First-principles data

perovskite CaTiO$_3$/CaHfO$_3$ (110) superlattice, repeat unit of 1 then 1 cation planes, zero applied stress, space group P21/c, axes a ≤ b of the pseudocubic cell
functional: r2SCAN+rVV10
remark: not checked against measurements
a: 3.885 angstrom
lattice parameter b: 3.887 angstrom
c-axis length: 3.949 angstrom
V/Z: 59.62 Å^3
mean octahedron–anion–octahedron bond angle: 149.0 °
maximum absolute deviation of the lattice angles α, β, γ from 90°: 1.5 °

amorphous In-Ga-Zn oxide (In:Ga:Zn = 2:3:1), Ga atom (neighbours O at 1.82, 1.84 and 1.85 Å; nearest metal In at 2.96 Å; 2.19 Å from the defect) at an O vacancy with one H 4.0 Å away (charge 0; as H on metal; the missing O was bonded to 2 In and 2 Ga; the metals nearest to the vacant site are In at 1.7 Å, Zn at 1.8 Å, Ga at 2.2 Å, Ga at 3.2 Å and Ga at 3.6 Å)
functional: LAK on r2SCAN geometries
remark: a learned potential made the glass; it may ionize in a larger cell; this form is never the stable one in HSE06
l = 0 component of the spin population in the atom's PAW augmentation sphere: 0.033 electrons
p-projected spin density integrated over the atomic PAW sphere: 0.054 electrons
d-projected spin population within the atomic PAW sphere: 0.020 electrons

O in-diffusion at Co/Si-terminated CoSi$_2$(110), from the most stable adsorbed state of O to its most stable absorbed state at depth ≤ 2.15 Å, at 1.2 atoms/nm²
functional: r2SCAN+rVV10 + harmonic transition-state theory on rescaled rev-vdW-DF2 geometries and vibrations
remark: not checked against measurements; a lower route may have been missed
log₁₀[k(200 °C)/s⁻¹]: -25.6
log₁₀[k(300 °C)/s⁻¹]: -18.9
log₁₀[k(400 °C)/s⁻¹]: -14.2

pristine (10-10) face of GaN, ordered monolayer of the sulfonic acid C4H10O3S (R-SO3H → RSO3* + H*, R = butyl, H* on a surface anion), 3.04 molecules/nm², 1 per cell
functional: r2SCAN+rVV10 on rev-vdW-DF2 geometries
remark: not checked against measurements
monolayer formation energy per molecule from the uncoated substrate and the vapor (negative values favorable): -4.47 eV

Al$_7$BN$_8$ (Cm), point defect Pd$_{\mathrm{Al}}$, ordered alloy, 4b site with 4 N nearest neighbors at an average distance of 1.90 Å, chemical potentials set to those of the pure elements
functional: HSE06
remark: a hybrid suits this metal reservoir poorly; not checked against measurements
defect formation energy E^f for a mid-gap Fermi level: 6.37 eV
favoured charge state with the Fermi energy at the middle of the band gap: -1 e
E$_f$(q = +3, E$_F$ = E$_{VBM}$): 3.37 eV
E$_f$(q = +2, E$_F$ = E$_{VBM}$): 4.06 eV
E$_f$(q = 0, E$_F$ = E$_{VBM}$): 6.63 eV
E$_f$(q = -1, E$_F$ = E$_{VBM}$): 8.89 eV

RuCp2 adsorbed on Ru(10-15) precovered with 8.9 NH per nm², A = 1.69 nm²
functional: optB88-vdW//rev-vdW-DF2
remark: the same calculation in rev-vdW-DF2 missed its lab check on clean surfaces; an adsorbed state may be short-lived; it binds differently on the clean surface
change in adsorbate binding energy from the clean surface (positive = weakened, negative = strengthened): 2.26 eV

loss of one Cl atom from adsorbed RhCl3 to the Rh(111) surface, leaving RhCl2* and Cl*, at an oxygen precoverage of 9.9 atoms per nm², in-plane cell area 1.01 nm²
functional: optB88-vdW//rev-vdW-DF2
remark: the same calculation in rev-vdW-DF2 missed its lab check on clean surfaces' barriers; the layer rearranges into a higher form than its reference, and a lower one may exist; the search may have missed a lower arrangement of the layer; the clean surface's value is doubtful
E$_{TS}$(covered) − E$_{TS}$(clean), both relative to the gas phase: 2.71 eV

pyridine adsorbed on bare 4H-SiC(11-20), molecular adsorption, coverage 0.93 nm⁻²
functional: rev-vdW-DF2//r2SCAN+rVV10
remark: the same calculation in r2SCAN+rVV10 missed its lab check
binding energy to the surface (negative if bound): -3.65 eV

Si2CN4 (Aea2), Se on N's site, on the 8b site with 1 C neighbours at a mean 1.21 Å
functional: r²SCAN
unpaired electron count at charge +1: 0.0
unpaired electron count at charge 0: 1
unpaired electron count at charge -1: 0.0
local magnetic moment on the Se atom in charge state 0, within its PAW sphere: 0.17 μB

ZnO, point defect Pb$_{\mathrm{Zn}}$, charge +1, spin 1/2, about C3v symmetry, nucleus: Zn with 4 O at 1.96 to 2.02 Å, 5.19 Å from the atom with the most spin
functional: DD-PBE0 on HSE06 geometries
C$_Q$(⁶⁷Zn): 7.89 MHz
spin density integrated over the atom's Voronoi cell: 0.001 electrons

6-layer WS$_2$ stacked AbA BcB AbA CaC BcB CaC from bottom to top, site order: bottom to top, uppercase = anion
functional: rev-vdW-DF2
remark: not checked against measurements
average electrostatic potential at the atoms of layer 2 relative to those of layer 1 (layers numbered from the bottom): -51.4 mV
average electrostatic potential at the atoms of layer 3 relative to those of layer 2 (layers numbered from the bottom): 60.3 mV
average electrostatic potential at the atoms of layer 4 relative to those of layer 3 (layers numbered from the bottom): 61.1 mV
average electrostatic potential at the atoms of layer 5 relative to those of layer 4 (layers numbered from the bottom): 60.6 mV
average electrostatic potential at the atoms of layer 6 relative to those of layer 5 (layers numbered from the bottom): -68.4 mV

amorphous Si3N4 with 4.3 NH2 and 4.3 NH per nm², etch step (*N)3Si(NH2) + HCl(g) → (*N)3SiCl + NH3(g) (HCl replacing NH2), at the Si that starts bonded to N at 1.73, N at 1.73, N at 1.79 and N at 1.79 Å, whose 1.73 Å bond breaks, 1.16 nm² cell
functional: r2SCAN+rVV10
remark: one patch of a glass that a learned potential made; one site of one small amorphous model; the saddle covers only a later part of the step; the surface is metastable, as it has a lower form
zero-point correction to the barrier measured from the separated reactants: 0.15 eV